- H-decorated V_O near the interface of SiO2 on Si0.5Ge0.5(001) strained to match Si, 0.3 Å deep in Si0.5Ge0.5, measured from interface 1: HSE06 hybrid DFT (remark: one site in one model; shallow levels aren't counted) equilibrium trap charge state with the Fermi level at Ev of Si0.5Ge0.5 1 e, q (EF at Si0.5Ge0.5 CBM) -1 e